Simulation summary

## Pb2AlTaO6 (R-3), neutral Ta-on-Pb antisite, 40-atom cell, from the pure elements
LDA results
remark: doubtful: it includes the strain energy of another functional's geometry
formation energy: 2.98 eV

## GdRu3B2 (P6/mmm, hexagonal), neutral point defect V_Gd, 36-atom simulation cell, with respect to the elemental phases
SevenNet-0 (machine-learned potential) results
formation energy: 2.71 eV

## MgTaIr2 (P4/mmm, tetragonal), neutral point defect Ta_Mg, 32-atom simulation cell, with respect to the elemental phases
r²SCAN results
formation energy: -0.15 eV

## ordered GaP0.125As0.5Sb0.375 (Cm, monoclinic), neutral point defect V_As (site 4 of 4), 32-atom simulation cell, with respect to the elemental phases
r2SCAN+D3(BJ) results
formation energy: 3.31 eV

## HgZn2SeTe2 (P3m1, trigonal), neutral point defect Hg_Zn (site 4 of 4), 36-atom simulation cell, with respect to the elemental phases
PBEsol results
formation energy: 0.63 eV

## GaAl2As2Sb (Imm2, orthorhombic), neutral point defect V_As, 30-atom simulation cell, with respect to the elemental phases
HSE06 results
remark: doubtful: it includes the strain energy of another functional's geometry
formation energy: 4.32 eV

## ScVP2O8 (C2/m, monoclinic), neutral point defect Vac_O (site 2 of 3), 36-atom simulation cell, with respect to the elemental phases
r²SCAN results
formation energy: 4.65 eV

## EuGe2-type barium disilicide, neutral point defect Ba_Si, 54-site supercell, μ_Si at the Si-rich limit
AM05 results
remark: doubtful: it includes the strain energy of another functional's geometry
formation energy: 4.03 eV

## CsNa2CuO2 (I4/mmm, tetragonal), neutral point defect V_Na, 30-atom simulation cell, with respect to the elemental phases
r²SCAN results
formation energy: 2.01 eV

## LaYAl2 (Fm-3m, cubic), neutral point defect Y_La, 32-atom simulation cell, with respect to the elemental phases
r2SCAN+SOC results
formation energy: -0.02 eV

## Nb6VPt (I4/mmm, tetragonal), neutral point defect Vac_Pt, 32-atom simulation cell, with respect to the elemental phases
HSE06 results
remark: doubtful: it includes the strain energy of another functional's geometry
formation energy: 4.69 eV

## Si11C (Pmm2, orthorhombic), neutral point defect Si_i, 48-site supercell, μ_Si at the Si-rich limit
MACE-MPA-0 (machine-learned potential) results
formation energy: 0.67 eV

## Ge3Sb2Se2Te4 (Cm, monoclinic), neutral point defect Se_Ge (site 2 of 3), 33-atom simulation cell, with respect to the elemental phases
r2SCAN+rVV10 results
formation energy: 1.05 eV

## Ti2VAu (P4_2/mmc, tetragonal), neutral vanadium on the Ti site, 32-atom simulation cell, with respect to the elemental phases
PET-OMat-S (machine-learned potential) results
formation energy: 0.41 eV

## AuAg5In2 (Pbam, orthorhombic), neutral point defect In_Ag (site 2 of 3), 32-atom simulation cell, with respect to the elemental phases
PBEsol results
formation energy: 0.32 eV

## Y2GeCl2, neutral Y vacancy in a sheet, 45-atom cell, from the pure elements
LDA results
remark: doubtful: it includes the strain energy of another functional's geometry
formation energy: 4.85 eV

## Ca4Ir (Pm-3m, cubic), neutral point defect V_Ir, 40-site supercell, μ_Ca at the Ca-rich limit
PBEsol results
remark: doubtful
formation energy: -0.48 eV

## Ca3Au4Zn2In2 (P-3m1), neutral Au-on-In antisite, 33-atom cell, from the pure elements
N12 results
remark: doubtful: it includes the strain energy of another functional's geometry
formation energy: 0.32 eV

## Ta4WTe10 (Cm, monoclinic), neutral point defect V_Ta (site 4 of 4), 45-atom simulation cell, with respect to the elemental phases
r2SCAN+rVV10 results
formation energy: 2.87 eV

## Fe14CoSi (Cmmm, orthorhombic), neutral point defect V_Fe (site 1 of 6), 32-atom simulation cell, with respect to the elemental phases
PBEsol results
formation energy: 2.40 eV

## SnGe7 (C2/m), neutral Ge vacancy (site 1 of 5), 32-atom cell, Ge-rich
HSE06 results
remark: doubtful: it includes the strain energy of another functional's geometry
formation energy: 2.52 eV

## Zr4AlN2 (Cmcm, orthorhombic), neutral point defect V_Zr (3-fold site), 28-atom simulation cell, with respect to the elemental phases
MACE-MPA-0 (machine-learned potential) results
formation energy: 2.48 eV

## PtAuAl4 (P4/mmm, tetragonal), neutral point defect V_Al, 24-atom simulation cell, with respect to the elemental phases
SCAN results
remark: doubtful: it includes the strain energy of another functional's geometry
formation energy: 2.39 eV

## Ga2Al5As2Sb5 (R3m, rhombohedral), neutral point defect Ga_Sb (site 5 of 5), 42-atom simulation cell, with respect to the elemental phases
LDA results
remark: doubtful: it includes the strain energy of another functional's geometry
formation energy: 1.45 eV

## NbPd14Au (P4/mmm), neutral Pd vacancy (site 2 of 5), 32-atom cell, from the pure elements
PBEsol results
formation energy: 1.36 eV

## Hf3S4Se2 (P31m, trigonal), neutral point defect S_Se, 27-atom simulation cell, with respect to the elemental phases
r2SCAN+rVV10 results
remark: doubtful: it includes the strain energy of another functional's geometry
formation energy: -0.49 eV

## Hf3Zr3NbN8 (R-3m, rhombohedral), neutral point defect Hf_i, 30-atom simulation cell, with respect to the elemental phases
PET-OMat-S (machine-learned potential) results
formation energy: -3.23 eV

## ordered Na0.5Li0.5NbSe2 (P-3m1, trigonal), neutral point defect Nb_i, 32-atom simulation cell, with respect to the elemental phases
PBEsol results
formation energy: 3.92 eV

## PdNi3Se6 (R3), neutral Pd-on-Ni antisite (site 3 of 3), 30-atom cell, from the pure elements
BEEF-vdW results
remark: doubtful: it includes the strain energy of another functional's geometry
formation energy: 0.28 eV

## B3N2As (P3m1, trigonal), neutral point defect B_As (site 2 of 2), 48-atom simulation cell, with respect to the elemental phases
AM05 results
remark: doubtful: it includes the strain energy of another functional's geometry
formation energy: -3.14 eV

## YPtPdIn (P6_3mc, hexagonal), neutral point defect V_Pt, 32-atom simulation cell, with respect to the elemental phases
vdW-DF3-opt1 results
remark: doubtful: it includes the strain energy of another functional's geometry
formation energy: 2.07 eV

## In2AlAsSb2 (I-4m2, tetragonal), neutral point defect In_i, 30-atom simulation cell, with respect to the elemental phases
r2SCAN+rVV10 results
formation energy: 2.32 eV